Simulation summary

With r2SCAN meta-GGA, we obtain for Pd$_{\mathrm{Co}}$ (13-fold site) in Co$_{3}$Ti$_{5}$ (P4/mmm, #123) (1 in 12) a density of states N(E) averaged over approximately E$_{F}$ ± 0.4 eV of 0.767 states/eV per atom, a spin polarisation of the electronic states near the Fermi level of 16.52 %, a cell spin magnetic moment of 7.349 Bohr magnetons and a largest local spin magnetic moment μ$_{spin}$ of 1.423 Bohr magnetons.
With r²SCAN-L, we obtain for Ga$_{\mathrm{Al}}$ in Al$_{2}$CuZr (P4/mmm, #123) (1 in 16) a density of states N(E) averaged over approximately E$_{F}$ ± 0.4 eV of 0.399 states/eV per atom.
Calculations on Pd$_{\mathrm{Sb}}$ in famatinite Cu$_{3}$SbS$_{4}$ (1 in 4) with HSE06 hybrid DFT yield a density of states N(E) averaged over approximately E$_{F}$ ± 0.4 eV of 0.154 states/eV per atom.
With HSE06 hybrid DFT, we obtain for AuAg2In (I4/mmm) a density of states N(E) averaged over approximately E$_{F}$ ± 0.4 eV of 0.259 states/eV per atom.
With rMS-RPBEl, we obtain for W$_{\mathrm{Hf}}$ in ZrHfN$_{2}$ (P$\bar{6}$m2, #187) (1 in 9) a density of states N(E) averaged over approximately E$_{F}$ ± 0.4 eV of 0.274 states/eV per atom.
With r2SCAN meta-GGA, we obtain for W$_{3}$Nb$_{5}$ (Cmmm, #65) a density of states N(E) averaged over approximately E$_{F}$ ± 0.4 eV of 0.907 states/eV per atom, a Hill shear modulus of 45.99 GPa, a Young's modulus E in the Hill approximation of 129.1 GPa, a Poisson's ratio ν$_{H}$ in the Hill approximation of 0.403, a longitudinal acoustic velocity (polycrystalline average) of 4.788 km/s and a transverse sound velocity v$_{t}$ of the polycrystalline aggregate of 1.928 km/s.
Calculations on neutral Pt$_{\mathrm{Pd}}$ (site 1 of 2) in Pd$_{3}$PtTe$_{8}$ (C2/m, #12) (36-atom cell) with HSE06 hybrid DFT yield a density of states N(E) averaged over approximately E$_{F}$ ± 0.4 eV of 0.352 states/eV per atom.
Calculations on Ti$_{\mathrm{Cr}}$ in AlFe$_{2}$Cr (P4/mmm, #123) (1 in 8) with r2SCAN meta-GGA (remark: doubtful: the cells may be in different spin or electronic states, so their differences needn't come from the stated change) yield a density of states N(E) averaged over approximately E$_{F}$ ± 0.4 eV of 0.729 states/eV per atom, a spin polarisation of the electronic states near the Fermi level of 11.40 %, a cell spin magnetic moment of 4.322 Bohr magnetons and a largest local spin magnetic moment μ$_{spin}$ of 1.732 Bohr magnetons.
With TM, we obtain for Hg substituting for Zn (next to 4 Hf, 4 Y and 3 Zn) in Y2Hf3Zn2 (R3m) (1 in 8) a density of states N(E) averaged over approximately E$_{F}$ ± 0.4 eV of 0.722 states/eV per atom.
With DFT (PBEsol), we obtain for Co$_{2}$Fe$_{3}$CrY$_{2}$C$_{2}$ (Fmmm, #69) a density of states N(E) averaged over approximately E$_{F}$ ± 0.4 eV of 0.967 states/eV per atom, a spin polarisation of the electronic states near the Fermi level of -22.78 %, a Hill shear modulus of 86.75 GPa, a Young's modulus E in the Hill approximation of 222.6 GPa, a highest zone-center phonon frequency of the computed cell of 630.2 cm-1 and a largest local spin magnetic moment μ$_{spin}$ of 1.582 Bohr magnetons.
Calculations on OsCoV$_{2}$ (P4/mmm, #123) with DFT-LDA yield a density of states N(E) averaged over approximately E$_{F}$ ± 0.4 eV of 1.222 states/eV per atom, a spin polarisation of the electronic states near the Fermi level of 5.46 %, a largest local spin magnetic moment μ$_{spin}$ of 1.155 Bohr magnetons, an orbital magnetic moment of the most magnetic element of 0.054 Bohr magnetons and an energy of mixing ΔE$_{mix}$ (reference states: VCo and VOs, both in space group Pm$\bar{3}$m) of -19.38 meV per atom.
Calculations on Ge substituting for Sn in Cu3Sn2Bi (P63/mmc) (1 in 12) with DFT-LDA yield a density of states N(E) averaged over approximately E$_{F}$ ± 0.4 eV of 0.394 states/eV per atom.
With DFT (PBEsol), we obtain for Au$_{\mathrm{Co}}$ in CoIrTi$_{2}$ (R$\bar{3}$m, #166) (1 in 8) a density of states N(E) averaged over approximately E$_{F}$ ± 0.4 eV of 0.914 states/eV per atom, a spin polarisation of the electronic states near the Fermi level of 1.55 %, a cell spin magnetic moment of 0.921 Bohr magnetons and a largest local spin magnetic moment μ$_{spin}$ of 1.218 Bohr magnetons.
With HSE06 hybrid DFT, we obtain for Pt$_{23}$AlRh$_{3}$ (Imm2, #44) a density of states N(E) averaged over approximately E$_{F}$ ± 0.4 eV of 1.083 states/eV per atom.
Calculations on SnInNi$_{2}$Co$_{2}$Sb$_{2}$ (Pmm2, #25) with AM05 yield a density of states N(E) averaged over approximately E$_{F}$ ± 0.4 eV of 0.775 states/eV per atom.
With DFT (PBEsol), we obtain for neutral V$_{\mathrm{Ge}}$ (next to 3 Ir) in PdIrMg$_{4}$Ge$_{2}$ (P$\bar{6}$m2, #187) (32-atom cell) a density of states N(E) averaged over approximately E$_{F}$ ± 0.4 eV of 0.318 states/eV per atom.
Calculations on 1T''-niobium ditelluride with HSE12s yield a density of states N(E) averaged over approximately E$_{F}$ ± 0.4 eV of 0.335 states/eV per atom.
Calculations on a neutral Ti-on-Ni antisite in TiNiSi4 (C2/m) (36-atom cell) with SG4 yield a density of states N(E) averaged over approximately E$_{F}$ ± 0.4 eV of 0.373 states/eV per atom.
Calculations on neutral V$_{\mathrm{Fe}}$ in AlPd$_{6}$Fe (P4/mmm, #123) (32-atom cell) with DFT (PBEsol) yield a density of states N(E) averaged over approximately E$_{F}$ ± 0.4 eV of 0.867 states/eV per atom, a spin polarisation of the electronic states near the Fermi level of -6.98 %, a cell spin magnetic moment of 12.06 Bohr magnetons and a largest local spin magnetic moment μ$_{spin}$ of 3.286 Bohr magnetons.
With r2SCAN meta-GGA, we obtain for a neutral In-on-Sc antisite in ScPd5In4 (P4/mmm) (40-atom cell) a density of states N(E) averaged over approximately E$_{F}$ ± 0.4 eV of 0.359 states/eV per atom.
Calculations on Mn$_{\mathrm{Ti}}$ in NbTiSi$_{2}$As$_{2}$ (P4mm, #99) (1 in 4) with DFT (PBEsol) yield a density of states N(E) averaged over approximately E$_{F}$ ± 0.4 eV of 0.328 states/eV per atom, a spin polarisation of the electronic states near the Fermi level of 6.93 %, a cell spin magnetic moment of 1.169 Bohr magnetons and a largest local spin magnetic moment μ$_{spin}$ of 1.401 Bohr magnetons.
With HSE06 hybrid DFT, we obtain for neutral V$_{\mathrm{Hf}}$ in ZrHfCS (P6$_{3}$mc, #186) (32-atom cell) a density of states N(E) averaged over approximately E$_{F}$ ± 0.4 eV of 0.202 states/eV per atom.
Calculations on neutral La$_{\mathrm{i}}$ in SnPd$_{6}$La$_{2}$ (P$\bar{3}$, #147) (27-atom cell) with r²SCAN+SOC (remark: doubtful: the average over energy may be far from the value at the Fermi level itself, and can even change the other way) yield a density of states N(E) averaged over approximately E$_{F}$ ± 0.4 eV of 0.481 states/eV per atom.
Calculations on Hf3VS4Se4 (Pm) with BEEF-vdW yield a density of states N(E) averaged over approximately E$_{F}$ ± 0.4 eV of 0.328 states/eV per atom, a spin polarisation of the electronic states near the Fermi level of 74.15 % and a largest local spin magnetic moment μ$_{spin}$ of 1.242 Bohr magnetons.
With DFT (PBEsol), we obtain for Pb$_{\mathrm{Nb}}$ in PdNbSi (Pnma, #62) (12.5% Pb) a density of states N(E) averaged over approximately E$_{F}$ ± 0.4 eV of 0.599 states/eV per atom.
Calculations on SnZn$_{5}$Ti$_{2}$ (Pbam, #55) with r²SCAN+SOC yield a density of states N(E) averaged over approximately E$_{F}$ ± 0.4 eV of 0.402 states/eV per atom.
With DFT-LDA, we obtain for neutral C$_{\mathrm{i}}$ in CuPdBaSb$_{2}$ (P4/nmm, #129) (30-atom cell) a density of states N(E) averaged over approximately E$_{F}$ ± 0.4 eV of 0.404 states/eV per atom.
With SOGGA11, we obtain for Nb4Co3 (P6/mmm) a density of states N(E) averaged over approximately E$_{F}$ ± 0.4 eV of 1.169 states/eV per atom.
With TASK, we obtain for Al$_{3}$Ni$_{2}$Rh (P4/mmm, #123) a density of states N(E) averaged over approximately E$_{F}$ ± 0.4 eV of 0.373 states/eV per atom.
Calculations on neutral V$_{\mathrm{B}}$ in Co$_{9}$B$_{2}$Ge$_{4}$ (I$\bar{4}$2m, #121) (30-atom cell) with r²SCAN+rVV10 yield a density of states N(E) averaged over approximately E$_{F}$ ± 0.4 eV of 0.648 states/eV per atom, a spin polarisation of the electronic states near the Fermi level of -41.54 %, a cell spin magnetic moment of 17.4 Bohr magnetons and a largest local spin magnetic moment μ$_{spin}$ of 1.354 Bohr magnetons.
Calculations on In$_{\mathrm{Ge}}$ (site 1 of 3) in RhGe$_{4}$ (P3$_{1}$21, #152) (1 in 24) with HSE06 hybrid DFT yield a density of states N(E) averaged over approximately E$_{F}$ ± 0.4 eV of 0.206 states/eV per atom.
With r2SCAN meta-GGA, we obtain for Zn$_{\mathrm{Mn}}$ (next to 8 Mn) in trimanganese silicide (Mn$_{3}$Si) (Fm$\bar{3}$m, #225) (1 in 24) (remark: doubtful) a density of states N(E) averaged over approximately E$_{F}$ ± 0.4 eV of 0.689 states/eV per atom, a spin polarisation of the electronic states near the Fermi level of 0.85 %, a cell spin magnetic moment of 25.66 Bohr magnetons and a largest local spin magnetic moment μ$_{spin}$ of 2.779 Bohr magnetons.